HSE06 predicts that Co3AgAl4 [P4/mmm] (at 3 GPa) (remark: doubtful: the k-mesh, or the interpolation on it, may be too coarse) has a DOS near E_F (about ±0.2 eV) of 0.268 states/eV per atom. PBEsol predicts that orthorhombic tantalum phosphide TaP [Cmcm, orthorhombic] has a DOS near E_F (about ±0.2 eV) of 0.476 states/eV per atom and a mean carrier speed at the Fermi energy of 4.683 10⁵ m/s. LDA gives tetragonal PtNi4 intermetallic [I4/mmm, tetragonal] a DOS near E_F (about ±0.2 eV) of 1.687 states/eV per atom, a degree of spin polarisation around E_F of -65.14 %, a maximum local spin moment of 0.650 Bohr magnetons, a MCA energy (positive for easy-axis anisotropy) of 0.351 meV per atom, a magnetocrystalline anisotropy energy density (positive for an easy axis) of 5.058 MJ/m³ and an orbital magnetic moment μ_L of the most magnetic species of 0.044 Bohr magnetons. SOGGA gives rhombohedral GaB4N2P3 [R3m, rhombohedral] a DOS near E_F (about ±0.2 eV) of 0.134 states/eV per atom. HSE06 predicts that orthorhombic La2Fe2CoPtB4 [C222, orthorhombic] (-1.5% uniaxial strain along [001]) has a DOS near E_F (about ±0.2 eV) of 0.271 states/eV per atom, a ΔE vs. the undeformed cell of 3.309 meV per atom and a uniaxial stress σ (positive in tension) of -5.106 GPa. vdW-DF predicts that tetragonal lithium silicide Li8Si [I4/mmm, tetragonal] (remark: doubtful: the k-mesh, or the interpolation on it, may be too coarse) has a DOS near E_F (about ±0.2 eV) of 0.312 states/eV per atom. r2SCAN predicts that FePt3B4 [Pmm2] (on the lattice of FeNi3B4) has a DOS near E_F (about ±0.2 eV) of 0.284 states/eV per atom. HSE12s gives orthorhombic Co3Fe3Cu2 intermetallic [Cmmm, orthorhombic] (remark: doubtful: the cell isn't fully relaxed) a DOS near E_F (about ±0.2 eV) of 0.249 states/eV per atom, a degree of spin polarisation around E_F of -16.47 % and a maximum local spin moment of 3.551 Bohr magnetons. r2SCAN+SOC gives Ta2AlC MAX phase a DOS near E_F (about ±0.2 eV) of 0.334 states/eV per atom. r2SCAN predicts that tetragonal lanthanum nickel zinc antimonide La2Ni3ZnSb4 [P-4m2, tetragonal] (+0.5% uniaxial strain along [110]) (remark: doubtful: the average over energy may be far from the value at the Fermi level itself, and can even change the other way) has a DOS near E_F (about ±0.2 eV) of 0.370 states/eV per atom. WC gives trigonal PdNi2Ag2In intermetallic [P3m1, trigonal] a DOS near E_F (about ±0.2 eV) of 0.604 states/eV per atom. OFR2 gives cubic SbBi3 [Im-3m, cubic] a DOS near E_F (about ±0.2 eV) of 0.551 states/eV per atom. LDA (VWN) gives ScTiFe2 [P4/mmm] a DOS near E_F (about ±0.2 eV) of 0.925 states/eV per atom, a mean carrier speed at the Fermi energy of 2.941 10⁵ m/s, a degree of spin polarisation around E_F of -22.50 % and a maximum local spin moment of 0.187 Bohr magnetons. LDA gives BaYRe4P4 [P4/mmm] (at 3 GPa) a DOS near E_F (about ±0.2 eV) of 0.556 states/eV per atom. MS2 gives cubic TiIr7 intermetallic [Fm-3m, cubic] a DOS near E_F (about ±0.2 eV) of 0.710 states/eV per atom. HSE06 predicts that tetragonal Ba5AuZn4 intermetallic [P4/mmm, tetragonal] (+1.5% uniaxial strain along [100]) has a DOS near E_F (about ±0.2 eV) of 0.812 states/eV per atom and a uniaxial stress σ (positive in tension) of 0.486 GPa. PBEsol predicts that cubic CuHf intermetallic [Pm-3m, cubic] has a DOS near E_F (about ±0.2 eV) of 1.431 states/eV per atom and a mean carrier speed at the Fermi energy of 2.683 10⁵ m/s. LAK predicts that monoclinic niobium tungsten telluride NbWTe4 [Cm, monoclinic] has a DOS near E_F (about ±0.2 eV) of 0.443 states/eV per atom. PBEsol predicts that rhombohedral nickel gallium selenide Ni3Ga2Se2 [R-3m, rhombohedral] has a DOS near E_F (about ±0.2 eV) of 0.484 states/eV per atom. vdW-DF-C09 gives tetragonal LaZnGa2Al4 intermetallic [P4/mmm, tetragonal] (remark: doubtful) a DOS near E_F (about ±0.2 eV) of 0.343 states/eV per atom. PBEsol predicts that orthorhombic LaCe2In2 intermetallic [Imm2, orthorhombic] (-0.8% uniaxial strain along [100]) has a DOS near E_F (about ±0.2 eV) of 2.453 states/eV per atom, a degree of spin polarisation around E_F of 57.66 %, a maximum local spin moment of 0.612 Bohr magnetons, a ΔE vs. the undeformed cell of -0.012 meV per atom and a uniaxial stress σ (positive in tension) of -0.175 GPa. r2SCAN+rVV10 gives tetragonal HfNi2Al5 intermetallic [I4/mmm, tetragonal] (-1.5% biaxial strain in the (001) plane) a DOS near E_F (about ±0.2 eV) of 0.270 states/eV per atom, a ΔE vs. the undeformed cell of 5.410 meV per atom and an avg. in-plane stress (+ = tension) of -4.184 GPa. WC gives PdPt2Sb2 [R-3m] (+2% uniaxial strain along [11-20], other dimensions held) a DOS near E_F (about ±0.2 eV) of 0.382 states/eV per atom. MS-PBEl gives hexagonal W2N3 (+1.2% uniaxial strain along [0001]) a DOS near E_F (about ±0.2 eV) of 0.371 states/eV per atom. LDA (VWN) gives hexagonal BaPd5 intermetallic [P6/mmm, hexagonal] (on the lattice of BaAu5) a DOS near E_F (about ±0.2 eV) of 1.152 states/eV per atom. mBEEF gives tetragonal ScNiBi2 intermetallic [P4/nmm, tetragonal] (at 2 GPa) a DOS near E_F (about ±0.2 eV) of 0.566 states/eV per atom. rVV10 gives 1T-TaTe2 [P-3m1, trigonal] a DOS near E_F (about ±0.2 eV) of 0.647 states/eV per atom and a mean carrier speed at the Fermi energy of 4.757 10⁵ m/s. r2SCAN gives Hf8Ta [I4/mmm] a DOS near E_F (about ±0.2 eV) of 1.331 states/eV per atom. rSCAN predicts that cubic Ti6IrPd intermetallic [Pm-3, cubic] has a DOS near E_F (about ±0.2 eV) of 1.362 states/eV per atom. LDA gives monoclinic platinum tantalum telluride PtTa2Te6 [C2/m, monoclinic] (at 2 GPa) a DOS near E_F (about ±0.2 eV) of 0.418 states/eV per atom. LAK gives MnP-type PdGe [Pnma, orthorhombic] a DOS near E_F (about ±0.2 eV) of 0.225 states/eV per atom. AM05 predicts that orthorhombic copper selenide Cu2Se3 [Immm, orthorhombic] has a DOS near E_F (about ±0.2 eV) of 0.371 states/eV per atom.